Simulation summary

Q: What does DFT (r2SCAN) give for an O vacancy holding one H (charge 0; as H on metal; the missing O was bonded to 4 Zn; nearest metals Zn at 1.5 Å, Zn at 1.6 Å, Zn at 1.8 Å, Zn at 2.4 Å and Zn at 3.5 Å) in a-Ga-Zn-O (cation ratio Ga:Zn = 1:2) (remark: not checked against measurements; a learned potential made the glass; this form is never the stable one in HSE06)?
A: The square root of the second central moment of the full EPR spectrum due to In, Ga and H hyperfine interactions is 5.4 mT, the rms width of the whole ESR spectrum from In, Ga and H hyperfine coupling with the dominant nucleus omitted is 1.6 mT and the spin participation ratio (as a fraction of a cell of about 160 atoms) is 0.052.

Task: estimate the ωB97M-V/SMD//B3LYP-D4 result for the aqueous etching reaction in which HF acts with H3PO4 to split the Si–N bond of Si(NH2)(OH)2-NHSiH3 (a model cluster for Si3N4) (3 further explicit waters, etchant at 1 mol/L, its parts already together, associative path) (remark: this method missed its lab check; probably overstates the barrier, as another protonated group would leave first; ωB97M-V's Si-N barriers are far below those from measured etch rates).
Answer: gas-phase electronic energy component of the Gibbs free energy of activation at 25 °C 95.7 kJ mol⁻¹, implicit solvation term in ΔG‡ (25 °C) -27.2 kJ mol⁻¹, contribution of the zero-point energy change to the free energy of activation at 25 °C -6.8 kJ mol⁻¹, thermal enthalpy contribution to the Gibbs free energy of activation at 25 °C 2.5 kJ mol⁻¹ and activation entropy term −TΔS‡ at 25 °C -8.5 kJ mol⁻¹